With RPBE, we obtain for an adsorbed Ir monomer on Co(0001) stretched biaxially by 3% a nearest-neighbour distance to Co at the saddle point for the most facile hop of 2.33 Å, a height above the topmost atom of the clean surface at the saddle point of the lowest-barrier hop of 1.77 Å, a q_Bader at the saddle point of the easiest hop of -0.51 e and an unsigned Hirshfeld spin moment of the adatom in the transition state for the easiest hop of 1.47 Bohr magnetons. With r²SCAN, we obtain for an O atom (bonded to 1 In and 2 Ga; 3.14 Å from the defect) at an O vacancy (charge +2; the missing O was bonded to 2 In and 1 Ga; nearest metals In at 2.1 Å, In at 2.7 Å, Ga at 3.0 Å, Ga at 3.1 Å and Ga at 3.2 Å) in amorphous indium gallium oxide with an atomic In:Ga ratio of 1:1 (remark: such values missed their lab check; a learned potential made the glass; includes a lasting rearrangement of the glass) an electric quadrupole coupling constant C_Q of the O-17 nucleus of -4.98 MHz and a η (EFG) of 0.81. With rev-vdW-DF2//r2SCAN+rVV10, we obtain for atomic O adsorbed on amorphous HfO2 with 6.7 F per nm² (coverage 0.84 per nm²) (remark: not checked against measurements; one small patch, and a learned potential made the glass; the surface is metastable, as it has a lower form; a bond of the surface opens) an adsorption energy (negative if bound) of -2.70 eV and an adsorption energy with respect to 1/2 O2(g) of 0.38 eV. Calculations on a C DB backed by three Si atoms near the interface of SiO2 with the polar faces of 4H-SiC, interface model 3 (0.9 Å into the 4H-SiC from interface 2, the C face, (000-1), of 4H-SiC against SiO2) with TASK (remark: one site in one model; shallow levels aren't counted) yield an equilibrium defect charge at E_F − E_V = 0, referenced to the 4H-SiC valence band of 0.00 e and a lowest-formation-energy charge state at the 4H-SiC conduction band minimum of -1 e. Calculations on the Σ33 (225)[1-10] symmetric tilt grain boundary in bcc Mo with LAK + Landauer transport (remark: the same calculation in r2SCAN missed its lab check) yield a RA of 0.776 fΩ m², a mean electron reflection probability of 47.5 % and a Landauer G/A of 0.6120 ×10¹⁵ S/m². With r²SCAN, we obtain for Co on Ru's site at the I1 stacking fault on (0001) in ruthenium (P6_3/mmc) a Bader charge of Co at the site nearest the fault plane of 0.21 e, a nearest-neighbour distance of Co at the site closest to the fault plane of 2.648 Å, a cobalt Bader net charge away from the fault (bulk-like site) of 0.19 e, a nearest-neighbor distance of Co far from the fault of 2.62 Å and a defect relaxation volume away from the fault, in the bulk-like region of -2.3 Å3. With LDA on PBEsol geometries, we obtain for randomly placed S atoms on C sites in tungsten carbide (P-6m2) (2.9 per 100 lattice sites, or 6% of the C sites) a Fermi-level DOS per atom of 0.11 states/(eV atom). With r2SCAN+rVV10, we obtain for a 5-atom Rh cluster on bare TiN(100) (lowest heaped or upright form) a minimum Rh–Rh distance within the cluster of 2.57 Å, a shortest interatomic distance to N in the surface of 1.96 Å, a total Bader charge of the cluster of -1.38 e, a cluster net spin magnetic moment from Hirshfeld analysis of 0.0 Bohr magnetons and a cluster/support interaction energy with the isolated cluster kept at its adsorbed geometry (positive for attraction) of 10.65 eV. Calculations on S substituting for Mo at the coincidence interface of tetragonal MoSi2(110) with N-terminated TiN(111) (one solute atom per 0.71 nm², matched at 4:9 surface cells, rotated by 0.1°, TiN strained by 0.9% and 0.6%) with r²SCAN (remark: not checked against measurements; an idealized interface, with no sites tried inside the TiN; the solute relaxes over 1 Å off that site) yield an E_seg,min (from a substitutional site in bulk MoSi2, negative if bound) of -5.22 eV. Calculations on an O atom (bonded to Mo; accepting an H bond from O) of intact adsorbed MoO2Cl2 on a-InGaZnO4 (6.9 OH/nm²) (coverage 0.86 per nm²) with r2SCAN on r2SCAN+rVV10 geometries (remark: one small patch, and a learned potential made the glass; the surface is metastable, as it has a lower form; partly dissociated, with a bond stretched by over 18%; at best metastable, as a reacted form is lower; a bond of the surface opens) yield a ground-state QTAIM charge of O of -0.87 e, an atoms-in-molecules (AIM) charge on O with the core vacancy present and its charge counted of -0.59 e and an adsorbate Bader electron gain in the core-hole state (overstates charge transfer) of 0.39. With PBEsol ΔSCF on r2SCAN geometries, we obtain for O on As's site in zinc-blende AlAs (F-43m) (charge +1, atom: As with 4 Al at 2.39 to 2.49 Å, 4.6 Å from the defect) (remark: such values missed their lab check) a change in arsenic 3d binding energy from its perfect-crystal value of 0.46 eV. Calculations on AlI3 adspecies on the Al termination of Al3Ta(110) with optB88-vdW//rev-vdW-DF2 (remark: the same calculation in rev-vdW-DF2 missed its lab check) yield an adsorption energy E_ads (negative = bound) of -2.60 eV and an energy of formation from Al(s), HI(g) and H2(g) of -5.55 eV. Calculations on Li on the B site (Li_B) in hexagonal boron nitride with HSE yield a most positive stable charge state of 0.00 e and a lowest stable charge state of -2 e. With PBE0-D3(BJ)//ωB97X-D3(BJ), we obtain for the gas-phase dissociative ionization e⁻ + GeCl2(NMe3) → GeCl(NMe3) + Cl⁺ + 2 e⁻ (remark: not checked against measurements) a reaction threshold energy from thermochemistry at 0 K of 17.11 eV. With LAK on r2SCAN geometries, we obtain for an O atom (bonded to 1 In, 1 Ga and 1 Zn; 3.30 Å from the defect) at interstitial H (charge +1; as a hydroxyl; nearest metals Ga at 2.4 Å, Zn at 2.7 Å, Zn at 2.8 Å, Zn at 2.9 Å and Ga at 3.0 Å) in non-crystalline In–Ga–Zn oxide with [In]:[Ga]:[Zn] = 3:1:1 (remark: such values missed their lab check; a learned potential made the glass) an electric quadrupole coupling constant C_Q of the O-17 nucleus of 5.14 MHz. Calculations on interstitial H (H_i) in trinickel silicide (Pm-3m) (most stable site, H next to 6 Ni) with r²SCAN yield a lowest of the three local vibrational mode energies of H (host atoms fixed) of 126 meV, a second-lowest of the three local vibrational mode energies of H (host atoms fixed) of 126 meV and a highest vibrational mode energy ħω of H (host atoms fixed) of 126 meV. With optB88-vdW//rev-vdW-DF2, we obtain for HCOO adsorbed on Rh(111) already carrying 6.0 CO adsorbates per square nanometre (1.01 nm² cell) (remark: the same calculation in rev-vdW-DF2 missed its lab check on clean surfaces) a reaction energy to form it from the gases H2O, CH4 and H2 of 0.91 eV and a change in adsorption energy relative to the clean surface (positive = weaker binding) of -0.07 eV. With r2SCAN+rVV10, we obtain for the reaction Mo(CO)6 → Mo(CO)5* + CO at a full inhibitor layer of acetic acid (bound by AcOH + NH2* → C2H3O2* + NH3; 4.3 per nm²), less one molecule per cell, on amorphous Si3N4 with surface densities of 4.3 NH2 and 4.3 NH per nm² (1.16 nm² cell) (remark: one patch of a glass that a learned potential made; the slab has a lower form) a TS bond length of the reacting Mo–N pair of 2.95 Å and a TS bond length of the reacting Mo–C pair of 2.82 Å. With ωB97M-V//ωB97X-D3(BJ), we obtain for e + SiH2(NH2) → NH2 + SiH2+ + 2e (dissociative ionization, gas phase) (remark: not checked against measurements) a reaction threshold energy from thermochemistry at 0 K of 12.40 eV. With DFT-LDA, we obtain for SrTiO3 (perovskite, 8 f.u. cell, 4 Sn in place of Ti) (one quasi-random cell, stress-free, space group P1, pseudocubic axes a ≤ b ≤ c, single domain at 0 K and fixed strain) (remark: the same calculation in r2SCAN+rVV10 missed its lab check; the cell is polar, so this may be a frozen ferroelectric's response; omits the quantum motion that keeps real SrTiO3 non-polar) a lowest principal static dielectric constant of 38.7, a second-largest eigenvalue of the total (electronic + ionic) dielectric tensor of 49.7 and a largest principal zero-frequency dielectric constant of 113. With HISS, we obtain for a Si3≡Si• dangling bond near the Si2N2O/Si(001) interface (1.0 Å into the Si from interface 2, total charge +1, reaction: Si-H + H in a bond of the channel → bare Si + H2) (remark: one path at one site in one model; the H2 is bound to the site; the reactants have a lower arrangement; the same calculation in HSE06 missed its lab check) an energy of the reaction's starting structure, taking an isolated uncharged dangling bond plus free H2 plus a hole at the silicon valence-band top as zero of -0.56 eV. Calculations on one N2 molecule in amorphous phase of Si4O5N2 (at one cell's lowest site, centred 3.06 Å from the nearest atom of the undisturbed glass, closest contact N to O 2.93 Å) with r2SCAN on r2SCAN+rVV10 geometries (remark: not checked against measurements; a learned potential made the glass) yield a solution energy (relative to the free gas, negative if bound) of -0.03 eV. Calculations on Br adatom on the Si-terminated (10-12) surface of NbSi2 with r2SCAN+rVV10//rev-vdW-DF2 (remark: the same calculation in rev-vdW-DF2 missed its lab check) yield an adsorption energy E_ads (negative = bound) of -3.37 eV and a reaction energy of formation from gaseous HBr and gaseous H2 of -1.68 eV. With r2SCAN+rVV10, we obtain for tetragonal HfO2 (P42/nmc) whose cation sites are 3.12% Al and 3.12% Sc and whose O sites are 1.56% vacant for charge compensation (stress-free, one quasi-random Hf30AlScO63 cell) (remark: the tetragonal cell is distorted, and is tetragonal only on average) an average effective coordination number of O of 3.3 and a mean O bond length of 2.116 Å.